1. Mo2SeS3 in P-6m2: r2SCAN+rVV10 hole mass (in the ab plane) 0.73 m_e, hole mass (along c) 1.1 m_e
2. C14H24N6O12S2Zn in P-1: r2SCAN+rVV10 hole mass (at 5° from a) 4.6 m_e, hole mass (at 11° from the normal to the ac plane) 8.3 m_e